Simulation summary

At the PBEsol+DMFT level, rhombohedral SnNi6Sb [R-3m] (2/2 superlattice) shows a largest long-lived d-shell local moment in the paramagnetic state of 0.078 Bohr magnetons, a highest instantaneous on-site magnetic moment of the d electrons of 0.983 Bohr magnetons and a mass enhancement m*/m of 1.467.
At the GGA-PBEsol level, tetragonal Sn2PtSrGe [I4mm] shows a density of states within about 0.4 eV of the Fermi energy of 0.294 states/eV per atom.
At the rMS-RPBEl level, trigonal VHfS4 [P-3m1] shows a net magnetic moment μ of 0.17 μB/atom.
According to GGA-PBEsol, cubic GaPtCoMn [F-43m] has a density of states within about 0.4 eV of the Fermi energy of 0.355 states/eV per atom, a spin polarisation near the Fermi level of 28.77 % and a maximum spin magnetic moment on a single atom of 3.366 Bohr magnetons.